GdFe4B(11-20) surface (P6/mmm, #191) | r2SCAN | surface formation energy 2.18 J/m^2
Ni6SbTe2 (I4mm, #107) | r2SCAN+rVV10 | shear modulus of elasticity 50 GPa | Young's modulus 132 GPa
NaY2Te3 (Immm, #71) | r2SCAN+rVV10 | D_calc 5.44 g/cm³ | decomposition energy (negative if stable) 14 meV/atom | crystal binding energy relative to isolated atoms 4.45 eV/atom | electronic DOS g(EF) 0.35 per eV per atom
MgHgSe2 (I-42d) | r2SCAN | D_calc 5.71 g/cm³ | decomposition energy (negative if stable) 17 meV/atom | crystal binding energy relative to isolated atoms 2.66 eV/atom
zinc-blende ZnO | r2SCAN+rVV10, at 0 K, by one route | spontaneous polarization 0 μC/cm2
Ca3SbN (Pm-3m) | strained cells' levels (r2SCAN, without spin-orbit coupling) | valence-band deformation potential 2.4 eV
2H-WSe2 (P63/mmc) | HSE06 | electron Fermi-surface complexity factor calculated with the HSE06 hybrid functional 5.8 | smallest principal electron effective mass (HSE06) 0.50 m0 | effective mass m* of electrons along the axis of largest mass from the HSE06 hybrid functional 0.50 m0 | minimum same-k energy spacing from the lowest conduction band to the next near the conduction band minimum in HSE06 0.69 eV | assured Fermi surface complexity factor for electrons from HSE06 5.8 | assured electron DOS mass mde calculated with the HSE06 hybrid functional 1.62 m0
Bi2Sb2Se3 (R-3m, #166) | optB86b-vdW | D_calc 7.21 g/cm³ | decomposition energy (negative if stable) 4 meV/atom | electronic DOS g(EF) 0.03 per eV per atom
LuHgPb (Cmmm, #65) | r2SCAN | B0 62 GPa
ZrP2Se6 (R3, #146) | a photodiode's simulation (drift-diffusion, with HSE06's gap and AMSET on r2SCAN's bands) | photodetector bandwidth 0.82 GHz | bandwidth-efficiency product (BEP) 0.82 GHz | saturation current density J_sat 53.5 A/cm² | quantum efficiency η at λ = 355 nm 100 %
Bi2GeO5 (Cmc2_1, #36), wavelength: 193, thickness: 2000, diameter: 50, bias: 3, gap: HSE06, bands: semilocal, hole mobility: 15 | a device simulation on DFT inputs (remark: with an input set by hand) | photodiode hole mobility μh 15.0 cm²/Vs
Cu2In2Se3S(1 1 -1) surface (C2, #5) | r2SCAN+rVV10 | surface formation energy 0.57 J/m^2
TaGe2 (P6222) | r2SCAN | bandwidth of hyperbolic dispersion 0.00 eV | chroma √(a*² + b*²) 2 | lightness index L* 81 | CIE a* -2 | b* component in CIE L*a*b* color space 1 | lowest principal plasma energy 3.79 eV
Cd2AsI (Pna2_1, #33) | r2SCAN | cell volume per atom 34.1 Å³/atom
alpha-NdB3O6 | r2SCAN | D_calc 4.46 g/cm³ | decomposition energy (negative if stable) 11 meV/atom
Cd3TeSe2 (Cc, #9) | r2SCAN+rVV10 | B0 50 GPa